First-principles data

Experiment gives InSe (phase not stated) a band gap of 1.26 eV (direct). We ran DSH on InSe (space group C2/m, monoclinic) and found that its theoretical band gap is 2.07 eV.

When Sr4GeS5 (space group I4/mmm) is calculated with r2SCAN+SOC, the theoretical band gap is 1.43 eV.

Experimentally, unstrained Al2S3 (P61) has a band gap of 4.1 eV. When Al2S3 (space group P3m1) (on the lattice of Al2Se3) is calculated with DD-RSH-CAM, the theoretical band gap is 3.64 eV.

We ran DFT-HSE06 on BaCaZnBi2 (space group Cmc21) and found that its theoretical band gap is 0.42 eV.

When O2PbV (space group R-3m, rhombohedral) (uniaxial ε_[11-20] = +2%, ε_⊥ = 0) is calculated with BEEF-vdW, the theoretical band gap is 0.00 eV.

We ran WC on Ga2LuZn (space group P4/mmm, tetragonal) and found that its theoretical band gap is 0.00 eV.

When Hf3S8Sr2 (space group C2/m, monoclinic) (under 6 GPa pressure) is calculated with DD-r2SCANH, the theoretical band gap is 2.82 eV.

We ran DFT-HSE06 on Ba3O4Sr (space group Cmmm, orthorhombic) and found that its theoretical band gap is 3.39 eV.

We ran DFT-HSE06 on Ca3Fe2O9Pb (space group P-3m1, trigonal) (lattice fixed to that of Ba3Fe2PbO9) and found that its theoretical band gap is 0.00 eV.

We ran DFT-PBEsol on AsCd2Sb3Sn2 (space group C2, monoclinic) (uniaxially strained by +3% along [100]) and found that its theoretical band gap is 0.00 eV.

When Hf3NiRu2 (space group P4/mmm, tetragonal) is calculated with DFT (LDA), the theoretical band gap is 0.00 eV.

We ran HISS+SOC on Ga5PAs3Sb (space group R3m) (on the lattice of In5PAs3Sb) and found that its theoretical band gap is 0.00 eV.

We ran PBEsol0 on InGa3P4 (space group P-43m) (on the lattice of InGa3As4) and found that its theoretical band gap is 2.06 eV.

When β-Y2Si2O7 (space group C2/m) is calculated with r2SCAN+rVV10, the theoretical band gap is 5.33 eV.

When HfP2Sc (space group P4/mmm, tetragonal) is calculated with DFT-HSE06, the theoretical band gap is 0.00 eV.

When CsYSeTe (space group R3m) (on the lattice of CsAcSeTe) is calculated with PBE0, the theoretical band gap is 3.32 eV.

We ran GW (G0W0 from PBE) on MgAgAs-type AuScSn (under 3 GPa pressure) and found that its theoretical band gap is 0.18 eV.

When As4Cd2GeSi (space group I-4, tetragonal) (under 3 GPa pressure) is calculated with GLLB-SC, the theoretical band gap is 0.89 eV.

We ran DFT-PBEsol on NiPtSn2 (space group P-3m1, trigonal) (lattice fixed to that of NiPtBi2) and found that its theoretical band gap is 0.00 eV.

We ran TPSS on ZrTiZnIn (space group P4mm) and found that its theoretical band gap is 0.00 eV.

We ran DFT-HSE06 on GaIn2Sb3 (space group Cmc21, orthorhombic) and found that its theoretical band gap is 0.31 eV.

We ran DFT-HSE06 on BrCdCl5IrRb (space group P1, triclinic) and found that its theoretical band gap is 3.67 eV.

When Sn2Ge3Si3 (space group Amm2) is calculated with DFT-HSE06, the theoretical band gap is 0.41 eV.

When MoRu3Ti4 (space group P4/mmm, tetragonal) is calculated with HSE12s, the theoretical band gap is 0.00 eV.

When BiCa2OSbSr2 (space group I4mm, tetragonal) (uniaxially strained by +1% along [001]) is calculated with WC, the theoretical band gap is 0.79 eV.

When BrCl5Ge2Sr (space group Cm, monoclinic) is calculated with DD-r2SCANH (remark: doubtful: the cells may differ in a second way, such as a distortion that only some of them made, so their differences needn't come from the stated change), the theoretical band gap is 4.51 eV.

When GeO4Si (space group P1, triclinic) ((100) biaxial strain, ε = -0.5%) is calculated with DFT-HSE06, the theoretical band gap is 6.42 eV.

When BeHgTe3Zn (space group P3m1, trigonal) is calculated with HSE12s, the theoretical band gap is 1.52 eV.

We ran DFT-HSE06 on Au2ReTi3 (space group P4/mmm, tetragonal) and found that its theoretical band gap is 0.00 eV.

We ran DFT-HSE06 on VPd3 (space group Pm-3m) (+1.5% uniaxial strain along [111]) (remark: not the ground state) and found that its theoretical band gap is 0.00 eV.

Experimentally, unstrained AgBiBr6Cs2 (Fm-3m) has a band gap of 2.3 eV (indirect). We ran M11 on elpasolite AgBiBr6Cs2 ((001) biaxial strain, ε = +0.5%) and found that its theoretical band gap is 6.78 eV.

When LuOPZn (space group R-3m, rhombohedral) is calculated with r2SCAN0, the theoretical band gap is 2.60 eV.